| compound | system | theory | remark | activation energy for migration of the Si–vacancy pair on Cu sites along [-101] [eV] | activation energy for migration of the Si–vacancy pair on Cu sites along [1-21] [eV] | E_m(Si_i) along [-101], interstitial or interstitialcy [eV] | E_m(Si_i) along [1-21], interstitial or interstitialcy [eV] |
|---|---|---|---|---|---|---|---|
| Si diffusion along the coincidence-site-lattice interface between Cu(111) and Ru(0001) | matched at 13:12 surface cells, rotated by 16.1°, Ru strained by -2.7% and -2.7% | RPBE | the same calculation in r2SCAN missed its lab check; an idealized interface | 0.63 | 0.63 | 0.81 | 0.81 |